DFT results

Crystal, Space group, System, measured, Functional, Remark, Result
(110)-oriented chalcopyrite silver gallium selenide surface, -, film 6.3 angstroms in thickness, -, DFT (LDA), -, IP 5.8 eV
ordered K0.5Rb1.5FCl, Pm, -, -, DFT-PBE, -, volume 32 A^3/atom
α-cadmium indium selenide, -, -, "band gap 1.55 eV (α, indirect, photoconductivity)", DFT-PBEsol, -, theoretical band-gap energy 0.9 eV
HgCdTe2, I-42d, -, -, DFT-PBEsol, -, density ρ 6.871 g/cc; average nearest-neighbor distance 2.813 Å; unit-cell edge length a 6.498 Å; cell parameter along the c axis 13.01 Å; average bond length from Hg to its 4 closest atoms 2.818 Å
Bi3SbO4Br4, -, two-dimensional (2D) nanosheet, -, DFT (r2SCAN), doubtful: the cell and its end members may not have kept one structure, E_mix (reference: BiOBr and SbOBr sheets of the same type) -7.772 meV atom⁻¹
(110)-oriented zinc-blende aluminum phosphide surface, -, film 9.7 angstroms in thickness, -, DFT-PBE, -, surface energy γ 0.9 J/m2
RuCuAl4, R-3m, "neutral antisite Al on the Ru sublattice, supercell size: 24 atoms, reference: pure elements", -, DFT-PBEsol, -, formation enthalpy 1.4 eV
BiSbSeTe2, R3m, -, -, PET-OMat-S+D3(BJ) (machine-learned potential), -, elastic tensor component C44 31.35 GPa; VRH Poisson's ratio 0.284
Ge2SbAuTe5, P3m1, -, -, SevenNet-0 (machine-learned potential), -, heat of formation -0.1 eV per atom
TiMoS4, P-6m2, "substitutional N on the S site (next to 3 Ti), 1/16 substitution", -, PBE+D3(BJ), doubtful, substitution energy E_sub 1.0 eV
(11-20)-oriented RbSmTe2 surface, R-3m, film 4.6 angstroms in thickness, -, DFT-PBEsol, -, density of states within about 0.2 eV of the Fermi energy 2.109 states/eV per atom; electron spin polarization in an energy window around E_F 99.04 %; largest on-site spin moment 5.292 μ_B
PdAsSe, -, "slab model of the (110) surface, approximately 9 Å thick, with Te on the outermost Se sites", -, DFT-PBEsol, -, work function Φ 4.8 eV
CuPt-type In0.5Ga0.5As, -, -, -, DFT-PBEsol, -, unit-cell edge length a 4.154 Å; cell parameter along the c axis 20.44 Å; density ρ 5.453 g/cc; average nearest-neighbor distance 2.500 Å; average bond length from In to its 4 closest atoms 2.600 Å
rock-salt HfN, Fm-3m, "S substituting for N, 1 in 16", -, DFT-PBE, -, density of states within about 0.4 eV of the Fermi energy 0.292 states/eV per atom
HfZr2SnS8, Cm, -, -, r2SCAN+D3(BJ), -, volume 23 A^3/atom
NbWReS6, Cm, -, -, DFT (LDA), -, theoretical band-gap energy 0.6 eV
Zn2PI, R3m, "two-dimensional (2D) nanosheet, 4-layer stack", -, HSE06+D3(BJ), "doubtful: the run may have ended in a false, metastable or unconverged electronic or spin state", EA 2.7 eV
Si2CGe, Cm, -, -, DFT (LDA), -, density of states within about 0.4 eV of the Fermi energy 0.125 states/eV per atom
(010)-oriented ordered Hf0.5Ti0.5O2 surface, P21212, film 7.6 angstroms in thickness, -, MACE-MPA-0 (machine-learned potential), -, surface energy γ 1.1 J/m2
(010)-oriented NbW2Mo surface, Cmm2, film 4.5 angstroms in thickness, -, DFT (r2SCAN), -, work function Φ 4.5 eV
NiCuAl2, P4/mmm, "substitutional Zn on the Cu site, 1/8 substitution", -, DFT-PBE, -, density of states within about 0.4 eV of the Fermi energy 0.230 states/eV per atom
ordered GeSe0.75Te0.25, Cmc21, "two-dimensional (2D) nanosheet, 2-layer stack", -, rev-vdW-DF2, doubtful, IP 4.5 eV
ScGe2SbTe5, P3m1, -, -, DFT-PBE, -, theoretical largest spacing between adjacent energy levels near the Fermi level 0.295 eV; theoretical electronic gap between occupied and empty levels 0.295 eV
TiNb2CN2, P-3m1, "(10-10) surface, 10.7 Å film", -, DFT-PBE, -, average nearest-neighbor distance 2.060 Å; vertical distance between the film's topmost and bottommost nuclei 9.370 Å; minimum nearest-neighbour distance 1.907 Å